First-principles data

Compound & Symmetry & Method & Result \\
\hline
Ho$_5$CoSb$_2$ & Pnma, orthorhombic & r2SCAN+rVV10 & local magnetic moment on Co excluding 4f moments 0.56 μB \\
BaTb$_2$Mn$_2$O$_7$ & C2/m, monoclinic & r2SCAN+U & local magnetic moment on Mn excluding 4f moments 3.49 μB \\
TmZrSb & I4/mmm, tetragonal & r²SCAN & local magnetic moment on Tm excluding 4f moments 0.04 μB; local magnetic moment on Zr excluding 4f moments 0.04 μB \\
Rb$_2$Pm$_2$PaS$_6$ & C2/m, monoclinic & r2SCAN+rVV10 & local magnetic moment on Pa excluding 4f moments 0.89 μB \\
SmMn$_7$O$_{12}$ & Im$\bar{3}$, cubic & r2SCAN+U & local magnetic moment on O excluding 4f moments -0.03 μB \\
Tb$_2$Fe$_{17}$N$_3$ & R$\bar{3}$m, rhombohedral & r²SCAN & local magnetic moment on Tb excluding 4f moments -0.12 μB; local magnetic moment on N excluding 4f moments 0.04 μB \\
SmCoAsO & P4/nmm, tetragonal & r²SCAN & local magnetic moment on Co excluding 4f moments 0.62 μB \\
Sm$_2$NiMnO$_6$ & P2$_1$/c, monoclinic & r2SCAN+U & local magnetic moment on Ni excluding 4f moments 1.65 μB; local magnetic moment on Mn excluding 4f moments 2.72 μB \\
NdCo9Si4 & No. 140 & r²SCAN & local magnetic moment on Nd excluding 4f moments -0.06 μB; local magnetic moment on Si excluding 4f moments -0.05 μB \\
SmTiGe & I4/mmm, tetragonal & r²SCAN & local magnetic moment on Sm excluding 4f moments 0.24 μB; local magnetic moment on Ti excluding 4f moments 1.03 μB; local magnetic moment on Ge excluding 4f moments -0.09 μB \\
A-site-ordered perovskite DyCu3Mn4O12 & - & r2SCAN+U & local magnetic moment on Cu excluding 4f moments -0.67 μB; local magnetic moment on Mn excluding 4f moments 2.87 μB; local magnetic moment on O excluding 4f moments -0.09 μB \\
Na$_2$Sm$_2$PaS$_6$ & C2/m, monoclinic & r2SCAN+rVV10 & local magnetic moment on Pa excluding 4f moments 0.89 μB \\